Calculated properties

Q: What does PET-OMat-S (machine-learned potential) give for tetragonal Sc4CoAg3 (P4/mmm) (uniaxial strain ε = +1.2% along [001])?
A: The strain energy per atom is 0.441 meV atom⁻¹ and the applied uniaxial stress (σ > 0 for tension) is 0.593 GPa.

Q: What does MACE-MPA-0+D3(BJ) (machine-learned potential) give for monoclinic SnTeS4 (P2/m) (sheared by +4.5% between the [100] and [010] axes)?
A: The strain energy per atom is 0.977 meV atom⁻¹ and the tangential stress is 0.296 GPa.

Q: What does DFT (PBEsol) give for trigonal ZrSiC2 (P3m1) (ε_biax = +2% in the (0001) plane)?
A: The strain energy per atom is 9.324 meV atom⁻¹ and the mean in-plane normal stress in the tension-positive convention is 5.743 GPa.

Q: What does PET-OMat-S (machine-learned potential) give for a 2D sheet of AgSbGa2S5 (under an in-plane biaxial strain of +2%)?
A: The strain energy per atom is 4.273 meV atom⁻¹ and the mean in-plane 2D stress (positive = tensile) is 2.384 N/m.

Task: estimate the rev-vdW-DF2 result for monoclinic InGaAl4Se6 (Cm) (sheared by +1.12% between the [010] and [001] axes).
Answer: strain energy per atom 0.074 meV atom⁻¹ and tangential stress 0.082 GPa

Q: What does PET-OMat-S (machine-learned potential) give for V3CP (Cmcm) (+1% biaxial strain in the (001) plane)?
A: The strain energy per atom is 2.627 meV atom⁻¹ and the mean in-plane normal stress in the tension-positive convention is 3.630 GPa.

Task: estimate the PET-MAD-S 1.6 (machine-learned potential) result for trigonal Ba3SrNb2O9 (P-3m1) (sheared by +2.25% between the [0001] and [11-20] axes).
Answer: strain energy per atom 1.394 meV atom⁻¹ and tangential stress 1.291 GPa

Q: What does DFT (PBEsol) give for tetragonal Ba2Pt3CuSn4 (P-4m2) (uniaxial strain ε = +4.5% along [001]) (remark: doubtful)?
A: The strain energy per atom is 10.68 meV atom⁻¹.

Task: estimate the DFT (PBEsol) result for zeta-FeZn13 (ε_biax = +1.2% in the (001) plane) (remark: doubtful).
Answer: strain energy per atom 2.286 meV atom⁻¹

Task: estimate the SevenNet-0 (machine-learned potential) result for cubic CoCu4In (F-43m) (ε_biax = -0.8% in the (001) plane).
Answer: strain energy per atom 0.588 meV atom⁻¹ and mean in-plane normal stress in the tension-positive convention -0.881 GPa

Task: estimate the DFT (PBEsol) result for cubic Na3AuTe2 (I4_132) (uniaxial strain ε = +2.4% along [111]).
Answer: strain energy per atom 0.973 meV atom⁻¹ and applied uniaxial stress (σ > 0 for tension) 0.519 GPa

Task: estimate the PET-MAD-S 1.6 (machine-learned potential) result for AlB2-type TaB2 ([11-20] axis strained by +3.6%, remaining dimensions unchanged).
Answer: strain energy per atom 16.84 meV atom⁻¹ and applied uniaxial stress (σ > 0 for tension) 15.87 GPa

Q: What does DFT (PBEsol) give for monoclinic Sr4CrFeO6 (C2/m) (uniaxial strain ε = +1.6% along [001]) (remark: doubtful)?
A: The strain energy per atom is 1.832 meV atom⁻¹ and the applied uniaxial stress (σ > 0 for tension) is 2.019 GPa.

Task: estimate the PET-MAD-S 1.6 (machine-learned potential) result for β-FeSi2 (ε_biax = +1.5% in the (100) plane).
Answer: strain energy per atom 6.376 meV atom⁻¹ and mean in-plane normal stress in the tension-positive convention 5.453 GPa

Q: What does DFT (PBEsol) give for double perovskite Ba2CuOsO6 (ε_biax = -4.5% in the (001) plane) (remark: doubtful)?
A: The strain energy per atom is 19.62 meV atom⁻¹.

Task: estimate the SevenNet-0 (machine-learned potential) result for monoclinic Pd3Si4 (C2/m) (ε_biax = +3% in the (100) plane).
Answer: strain energy per atom 9.318 meV atom⁻¹ and mean in-plane normal stress in the tension-positive convention 3.089 GPa

Q: What does PET-OMAD-S+D3(BJ) (machine-learned potential) give for trigonal MgHg5SeTe5 (P3m1) (uniaxial strain ε = -1.5% along [1-100])?
A: The strain energy per atom is 0.632 meV atom⁻¹ and the applied uniaxial stress (σ > 0 for tension) is -0.422 GPa.

Q: What does DFT (PBEsol) give for α-quartz GeO2 (P3121) (-3% uniaxial strain along [0001])?
A: The strain energy per atom is 3.621 meV atom⁻¹ and the applied uniaxial stress (σ > 0 for tension) is -2.814 GPa.

Q: What does PET-MAD-S 1.6 (machine-learned potential) give for tetragonal Pb4SnS3Se2 (I4/mmm) ([110] axis strained by +2%, remaining dimensions unchanged)?
A: The strain energy per atom is 3.746 meV atom⁻¹ and the applied uniaxial stress (σ > 0 for tension) is 2.128 GPa.

Q: What does r2SCAN meta-GGA give for thortveitite-type In2Si2O7 (ε_biax = -1.5% in the (010) plane)?
A: The strain energy per atom is 4.889 meV atom⁻¹ and the mean in-plane normal stress in the tension-positive convention is -4.021 GPa.

Q: What does PET-OMat-S (machine-learned potential) give for trigonal V3FeAl2C2 (P3m1) ((0001) in-plane biaxial strain of +2%, no out-of-plane cell relaxation)?
A: The strain energy per atom is 10.84 meV atom⁻¹ and the mean in-plane normal stress in the tension-positive convention is 7.104 GPa.

Q: What does MACE-MPA-0 (machine-learned potential) give for orthorhombic Al2PAs (Pmn2_1) ([010] axis strained by +2.4%, remaining dimensions unchanged)?
A: The strain energy per atom is 5.595 meV atom⁻¹ and the applied uniaxial stress (σ > 0 for tension) is 3.361 GPa.

Q: What does PET-OMat-S (machine-learned potential) give for tetragonal Pr2Zr2O5S2 (I4/mmm) ((001) in-plane biaxial strain of +3%, no out-of-plane cell relaxation)?
A: The strain energy per atom is 26.43 meV atom⁻¹ and the mean in-plane normal stress in the tension-positive convention is 7.382 GPa.

Q: What does MACE-MPA-0+D3(BJ) (machine-learned potential) give for orthorhombic Ca3SiO (Imma) (uniaxial strain ε = +2% along [100])?
A: The strain energy per atom is 2.785 meV atom⁻¹ and the applied uniaxial stress (σ > 0 for tension) is 2.114 GPa.